Within r2SCAN meta-GGA, B in an interstitial position (B_i) in quartz (silicon(IV) oxide) [P3221] (most favourable atomic arrangement for each defect charge) (remark: not checked against measurements) is found to have a relaxation volume of the defect with charge +1, electron chemical potential at the VBM of 19.1 Å³, a relaxation volume ΔV_rel of the +1 charge state, Fermi energy at the conduction band edge of 34.0 Å³, a biaxial strain coefficient of the formation energy ((001) plane, tensile strain positive) in charge state +1, Fermi energy at the valence-band maximum of -49 meV/%, a lowest slope of formation energy vs. tensile strain among defect orientations, uniaxial stress along [100], charge +1, Fermi level at the valence band maximum of -120 meV/% and a max. dE_f/dε over orientations (uniaxial stress ∥ [100], tensile ε > 0, q = +1, EF = E_VBM) of 36 meV/%.

A substitutional Al dopant (Al_Ru) in hcp elemental ruthenium was studied in RPBE (remark: the same calculation in PBEsol missed its lab check), where its Ω_rel equals 0.7 Å³, its slope of the defect formation energy versus biaxial strain in the (001) plane (tensile positive) equals 10 meV/% and its formation energy change per unit tensile strain under [100] uniaxial stress equals 4 meV/%.

Within DD-r²SCAN, Mg on Hf's site next to N on O's site in HfZrO4 [Pc] (an ordered alloy, in its lowest form at each charge) (remark: not checked against measurements) is found to have a relaxation volume of the defect with charge +2, electron chemical potential at the VBM of 3.3 Å³ and a relaxation volume ΔV_rel of the +2 charge state, Fermi energy at the conduction band edge of 7.6 Å³.

A F atom occupying an O lattice site paired with a N atom occupying an O lattice site (F_O–N_O) in polar orthorhombic hafnium(IV) oxide [Pca21] (most favourable atomic arrangement for each defect charge) was studied in HSE06 hybrid DFT (remark: not checked against measurements), where its relaxation volume of the defect with charge +1, electron chemical potential at the VBM equals 2.6 Å³ and its relaxation volume ΔV_rel of the +1 charge state, Fermi energy at the conduction band edge equals 4.1 Å³.

Within HSE06 hybrid DFT, a substitutional Al dopant paired with a substitutional N dopant (Al_Si–N_Si) in c-elemental silicon (most favourable atomic arrangement for each defect charge) is found to have an Ω_rel at q = 0 of -22.6 Å³, a rate of change of formation energy with (001) in-plane biaxial tensile strain at charge 0 of 174 meV/%, a strain derivative of the defect formation energy for uniaxial stress along [110] (tensile strain positive), charge state 0, minimum over defect orientations of 77 meV/% and a strain sensitivity of the defect formation energy under [110] uniaxial tensile stress, signed maximum over orientations (q = 0) of 86 meV/%.

Within HSE06 hybrid DFT, interstitial Rh in 4H-SiC [P63mc] (in its lowest form at each charge) (remark: the spin is unsure; not checked against measurements) is found to have a relaxation volume of the defect with charge +1, electron chemical potential at the VBM of 14.5 Å³, a relaxation volume ΔV_rel of the +1 charge state, Fermi energy at the conduction band edge of 14.9 Å³, a biaxial strain coefficient of the formation energy ((001) plane, tensile strain positive) in charge state +1, Fermi energy at the valence-band maximum of -458 meV/% and a strain coefficient of the formation energy for uniaxial stress along [100], tension positive, charge state q = +1, EF = VBM of -181 meV/%.

Within DD-r²SCAN, a N atom occupying an O lattice site paired with H in an interstitial position (N_O–H_i) in alpha-aluminum(III) oxide (most favourable atomic arrangement for each defect charge) (remark: the pair may not be bound; not checked against measurements) is found to have a relaxation volume of the defect with charge -2, electron chemical potential at the VBM of 9.1 Å³, a relaxation volume ΔV_rel of the -2 charge state, Fermi energy at the conduction band edge of -7.0 Å³, a biaxial strain coefficient of the formation energy ((001) plane, tensile strain positive) in charge state -2, Fermi energy at the valence-band maximum of -587 meV/%, a lowest slope of formation energy vs. tensile strain among defect orientations, uniaxial stress along [100], charge -2, Fermi level at the valence band maximum of -229 meV/% and a max. dE_f/dε over orientations (uniaxial stress ∥ [100], tensile ε > 0, q = -2, EF = E_VBM) of -184 meV/%.

A substitutional Sb dopant (Sb_Ta) in cubic elemental tantalum [Im-3m] was studied in r2SCAN meta-GGA, where its ΔV_rel, 216-site supercell equals 2.7 Å³, its minimum interatomic distance between the defect atom and Ta equals 2.94 Å and its Q_Bader(Sb), defect atom equals -1.02 e.

A W atom occupying a Ti lattice site (W_Ti) in C54 titanium disilicide was studied in DFT (PBEsol) (remark: not checked against measurements), where its Ω_rel equals -2.7 Å³, its slope of the defect formation energy versus biaxial strain in the (001) plane (tensile positive) equals 39 meV/% and its formation energy change per unit tensile strain under [100] uniaxial stress equals 16 meV/%.

Within HSE06 hybrid DFT, a F atom occupying an O lattice site paired with H in an interstitial position (F_O–H_i) in rock-salt magnesium monoxide (most favourable atomic arrangement for each defect charge) (remark: not checked against measurements) is found to have an Ω_rel at q = 0 of 11.2 Å³, a rate of change of formation energy with (001) in-plane biaxial tensile strain at charge 0 of -159 meV/%, a strain derivative of the defect formation energy for uniaxial stress along [110] (tensile strain positive), charge state 0, minimum over defect orientations of -111 meV/% and a strain sensitivity of the defect formation energy under [110] uniaxial tensile stress, signed maximum over orientations (q = 0) of -41 meV/%.

Ta on Ga's site in wurtzite GaN [P63mc] (in its lowest form at each charge) was studied in HSE06 hybrid DFT (remark: not checked against measurements), where its relaxation volume of the defect with charge +2, electron chemical potential at the VBM equals 6.7 Å³, its relaxation volume ΔV_rel of the +2 charge state, Fermi energy at the conduction band edge equals 18.9 Å³, its biaxial strain coefficient of the formation energy ((001) plane, tensile strain positive) in charge state +2, Fermi energy at the valence-band maximum equals -206 meV/% and its strain coefficient of the formation energy for uniaxial stress along [100], tension positive, charge state q = +2, EF = VBM equals -70 meV/%.

Interstitial H diffusion in tetragonal iridium(IV) oxide [P42/mnm] (at the highest-energy transition state for diffusion along [001], H coordinated by 2 O) was studied in r2SCAN meta-GGA (remark: rough, from a coarse k-mesh), where its Ω_rel equals 3.0 Å³.

Within RPBE, a substitutional In dopant (In_Al) in cubic aluminium [Fm-3m] (remark: the same calculation in PBEsol missed its lab check) is found to have an Ω_rel of 11.1 Å³, a slope of the defect formation energy versus biaxial strain in the (111) plane (tensile positive) of -57 meV/% and a formation energy change per unit tensile strain under [100] uniaxial stress of -15 meV/%.

A Co atom occupying a Zr lattice site (Co_Zr) in baddeleyite (zirconium(IV) oxide) (most favourable atomic arrangement for each defect charge) was studied in DD-r²SCAN (remark: not checked against measurements), where its Ω_rel at q = 0 equals -1.1 Å³.

A B atom occupying a Ga lattice site paired with an As vacancy (B_Ga–V_As) in zinc-blende gallium monoarsenide [F-43m] (most favourable atomic arrangement for each defect charge) was studied in r2SCAN meta-GGA, where its relaxation volume of the defect with charge +1, electron chemical potential at the VBM equals -23.3 Å³, its relaxation volume ΔV_rel of the +1 charge state, Fermi energy at the conduction band edge equals -5.6 Å³, its lower bound over defect orientations of the formation energy change per unit tensile biaxial strain in the (001) plane, charge +1, Fermi level at VBM equals 95 meV/%, its (dE_f/dε_∥)_max over orientations, (001) biaxial strain, tension positive, q = +1, EF = E_VBM equals 173 meV/%, its lowest slope of formation energy vs. tensile strain among defect orientations, uniaxial stress along [110], charge +1, Fermi level at the valence band maximum equals 6 meV/% and its max. dE_f/dε over orientations (uniaxial stress ∥ [110], tensile ε > 0, q = +1, EF = E_VBM) equals 164 meV/%.

Within r²SCAN (VASP), substitutional P on the Ge site at the (111) intrinsic stacking fault in cubic germanium [Fd-3m] (charge state 0, with its electron or hole retained, as under heavy doping) is found to have a V_rel (far from the fault) of 2.8 Å³.

Within DFT (PBEsol), a substitutional Ga dopant (Ga_Ni) in fcc nickel (remark: the same calculation in RPBE missed its lab check) is found to have an Ω_rel of 2.2 Å³, a slope of the defect formation energy versus biaxial strain in the (111) plane (tensile positive) of -45 meV/% and a formation energy change per unit tensile strain under [100] uniaxial stress of -9 meV/%.

A P atom occupying an O lattice site (P_O) in monoclinic gallium sesquioxide (most favourable atomic arrangement for each defect charge) was studied in r2SCAN meta-GGA (remark: not checked against measurements), where its relaxation volume of the defect with charge +1, electron chemical potential at the VBM equals 15.6 Å³, its relaxation volume ΔV_rel of the +1 charge state, Fermi energy at the conduction band edge equals 22.8 Å³, its biaxial strain coefficient of the formation energy ((001) plane, tensile strain positive) in charge state +1, Fermi energy at the valence-band maximum equals -384 meV/% and its strain coefficient of the formation energy for uniaxial stress along [100], tension positive, charge state q = +1, EF = VBM equals -123 meV/%.

A vacancy of Si in beta-Si3N4 [P63/m] (in its lowest form at each charge) was studied in DD-r²SCAN (remark: not checked against measurements), where its relaxation volume of the defect with charge -2, electron chemical potential at the VBM equals -1.2 Å³, its relaxation volume ΔV_rel of the -2 charge state, Fermi energy at the conduction band edge equals -5.7 Å³, its biaxial strain coefficient of the formation energy ((001) plane, tensile strain positive) in charge state -2, Fermi energy at the valence-band maximum equals 119 meV/%, its lowest slope of formation energy vs. tensile strain among defect orientations, uniaxial stress along [100], charge -2, Fermi level at the valence band maximum equals -38 meV/% and its max. dE_f/dε over orientations (uniaxial stress ∥ [100], tensile ε > 0, q = -2, EF = E_VBM) equals 102 meV/%.

Li in an interstitial position (Li_i) in cubic boron nitride [F-43m] (in the most stable geometry along its diffusion pathway) was studied in r2SCAN meta-GGA (remark: not checked against measurements), where its relaxation volume of the defect with charge +1, electron chemical potential at the VBM equals 5.9 Å³ and its relaxation volume ΔV_rel of the +1 charge state, Fermi energy at the conduction band edge equals 6.4 Å³.

Within HSE06 hybrid DFT, Ti in an interstitial position (Ti_i) in sinoite (disilicon dinitride oxide) (in the most stable geometry along its diffusion pathway) (remark: a rival form or path lies close; not checked against measurements) is found to have a relaxation volume of the defect with charge +2, electron chemical potential at the VBM of -5.3 Å³ and a relaxation volume ΔV_rel of the +2 charge state, Fermi energy at the conduction band edge of 13.2 Å³.

B in an interstitial position (B_i) in hexagonal close-packed titanium (in the most stable geometry along its diffusion pathway) was studied in RPBE (remark: the same calculation in PBEsol missed its lab check), where its Ω_rel equals 10.1 Å³.

A Hf vacancy (V_Hf) in tetragonal dihafnium silicide [I4/mcm] was studied in r2SCAN meta-GGA, where its ΔV_rel, 96-site supercell equals -2.9 Å³.

A Re atom occupying an Al lattice site (Re_Al) in w-aluminium nitride (most favourable atomic arrangement for each defect charge) was studied in r2SCAN meta-GGA (remark: not checked against measurements), where its relaxation volume of the defect with charge +2, electron chemical potential at the VBM equals 5.5 Å³, its relaxation volume ΔV_rel of the +2 charge state, Fermi energy at the conduction band edge equals 19.0 Å³, its biaxial strain coefficient of the formation energy ((001) plane, tensile strain positive) in charge state +2, Fermi energy at the valence-band maximum equals 32 meV/% and its strain coefficient of the formation energy for uniaxial stress along [100], tension positive, charge state q = +2, EF = VBM equals 11 meV/%.